compound	case	theory	remark	result
oxygen vacancy with added hydrogen near the interface between HfSiO<sub>4</sub> and (001) silicon	in amorphous HfSiO<sub>4</sub>, 0.4 Å from interface 1, where the upper (001) face of Si meets HfSiO<sub>4</sub>	DFT-r2SCAN	one site in one model; not checked against measurements	passivation reaction energy (negative if exothermic) exchanging atoms with H2 molecules (Fermi level at mid-gap of Si) -0.25 eV
defect complex of an oxygen vacancy and an added hydrogen atom near the a-HfO<sub>2</sub>/a-SiO<sub>2</sub> heterointerface	1.5 Å from interface 1 on the amorphous SiO<sub>2</sub> side	DFT-r2SCAN	one site in one model; not checked against measurements	passivation reaction energy (negative if exothermic) exchanging atoms with H2 molecules (Fermi level at mid-gap of amorphous HfO2) -0.89 eV
extra H atom at the dangling bond of a C atom bound to three Si atoms near the interface in model 3 of SiO<sub>2</sub> on the (0001) and (000-1) faces of 4H-SiC	0.9 Å into the 4H-SiC from its (000-1) carbon-face interface with SiO<sub>2</sub> (interface 2)	DFT-r2SCAN	one site in one model; a lower structure may be missing; the same calculation in HSE06 missed its lab check	passivation reaction energy (negative if exothermic) exchanging atoms with H2 molecules (Fermi level at mid-gap of 4H-SiC) -2.10 eV
Sn on Ga's site with added H near the interface of amorphous Al2O3 on β-Ga2O3(-201)	interface 1, 0.5 Å deep in β-Ga<sub>2</sub>O<sub>3</sub>	HISS	one site in one model; not checked against measurements	passivation reaction energy (negative if exothermic) exchanging atoms with H2 molecules (Fermi level at mid-gap of β-Ga2O3) -1.32 eV
missing oxygen atom with 2 added hydrogen atoms near the interface of HfO<sub>2</sub>/SiO<sub>2</sub> on Si<sub>0.75</sub>Ge<sub>0.25</sub>(001) strained to the lattice of Si	in a-SiO<sub>2</sub>, 1.3 Å from Si<sub>0.75</sub>Ge<sub>0.25</sub>/SiO<sub>2</sub> interface 1 at the top Si<sub>0.75</sub>Ge<sub>0.25</sub>(001) surface	DFT-r2SCAN	one site in one model; not checked against measurements	passivation reaction energy (negative if exothermic) exchanging atoms with H2 molecules (Fermi level at mid-gap of Si0.75Ge0.25) -1.35 eV
an O vacancy with added 2 H near the interface of amorphous ZrO2 on amorphous Al2O3	0.1 Å into the amorphous Al2O3 from interface 1	DFT-r2SCAN	one site in one model; includes a wider rearrangement of the stack; a lower structure may be missing; the passivant doesn't stay bonded at the defect; not checked against measurements	passivation reaction energy (negative if exothermic) exchanging atoms with H2 molecules (Fermi level at mid-gap of amorphous ZrO2) -0.67 eV
V_N + H near the Al<sub>2</sub>O<sub>3</sub>/GaN(0001) interface	distance from interface 2 0.9 Å, within GaN, (000-1) N-face in contact with Al<sub>2</sub>O<sub>3</sub>	DFT-HSE06	one site in one model; includes a wider rearrangement of the stack; the passivant doesn't stay bonded at the defect; an unsure charge correction; not checked against measurements	passivation reaction energy (negative if exothermic) exchanging atoms with H2 molecules (Fermi level at mid-gap of GaN) -0.05 eV
O-vacancy–H complex near the interface of non-crystalline Al<sub>2</sub>O<sub>3</sub> on ZnO(11-20)	ZnO side of interface 1, d = 0.5 Å	DFT-HSE06	one site in one model; the passivant doesn't stay bonded at the defect; its depth differs with its charge; not checked against measurements	passivation reaction energy (negative if exothermic) exchanging atoms with H2 molecules (Fermi level at mid-gap of ZnO) -1.62 eV
Se vacancy with added 2 H near the interface of amorphous Al2O3 on monolayer WSe2	within 1L WSe<sub>2</sub>, 1.6 Å away from interface no. 1	HSE06+D3(BJ)	one site in one model; includes a wider rearrangement of the stack; not checked against measurements	passivation reaction energy (negative if exothermic) exchanging atoms with H2 molecules (Fermi level at mid-gap of monolayer WSe2) -1.08 eV
O-site C with added H close to the a-SiO<sub>2</sub>/a-InGaZnO<sub>4</sub> interface	4.0 Å from interface 1 on the amorphous InGaZnO<sub>4</sub> side	HISS	one site in one model; includes a wider rearrangement of the stack; an unsure charge correction; the passivant doesn't stay bonded at the defect; not checked against measurements	passivation reaction energy (negative if exothermic) exchanging atoms with H2 molecules (Fermi level at mid-gap of amorphous InGaZnO4) -2.12 eV
Si vacancy plus 3 H atoms near the interface of Si<sub>4</sub>O<sub>5</sub>N<sub>2</sub> on an Si(001) substrate	1.0 angstroms inside the silicon from interface 1	DFT-HSE06	one site in one model; not checked against measurements	passivation reaction energy (negative if exothermic) exchanging atoms with H2 molecules (Fermi level at mid-gap of Si) -1.82 eV
defect complex of an oxygen vacancy and an added hydrogen atom near the a-HfO<sub>2</sub>/a-Al<sub>2</sub>O<sub>3</sub> heterointerface	0.9 Å from interface 1 on the amorphous Al<sub>2</sub>O<sub>3</sub> side	DFT-HSE06	one site in one model; a lower structure may be missing; not checked against measurements	passivation reaction energy (negative if exothermic) exchanging atoms with H2 molecules (Fermi level at mid-gap of amorphous HfO2) -0.44 eV